DFT-r2SCAN predicts that RbCoZrS3 (space group P21/m) has a mean spins with what they induce (Co) of 1.8 μB.